DFT results

Q: What does r2SCAN give for MgS2 [Pnnm]?
A: The elastic Debye temperature is 467.6 K.

Task: estimate the PBEsol result for LaYH4 [P4/nmm] (superlattice, 2/2 stacking).
Answer: elastic Debye temperature 409.9 K

Task: estimate the SOGGA result for Y2NiZn [Fm-3m].
Answer: elastic Debye temperature 299.4 K

Task: estimate the LDA result for ZnSnCl6 [R-3].
Answer: elastic Debye temperature 291.8 K

Q: What does PBEsol give for BaAu2As2 [P21/m]?
A: The elastic Debye temperature is 203.2 K.

Task: estimate the PBEsol result for Hf2SbS [R3m].
Answer: elastic Debye temperature 294.6 K

Task: estimate the PBEsol result for BaMgSnSe4 [P4/nbm].
Answer: elastic Debye temperature 175.3 K

Task: estimate the PBEsol+D4 result for Na2MgSiSe4 [I-42m].
Answer: elastic Debye temperature 229.4 K

Task: estimate the MACE-MPA-0 (machine-learned potential) result for Ba2Mn4Pb3Ge [Amm2] (remark: not the ground state).
Answer: elastic Debye temperature 183.1 K

Task: estimate the PBEsol result for Sc4GeSe2O [P2/m].
Answer: elastic Debye temperature 442.4 K

Q: What does r2SCAN give for orthorhombic BaF2 [Pnma]?
A: The elastic Debye temperature is 252.5 K.
As measured, BaF2 (fluorite, Fm-3m) has a Debye temperature of 286 K (low-temperature limit).

Q: What does PBEsol give for YAuAgIn [F-43m]?
A: The elastic Debye temperature is 201.3 K.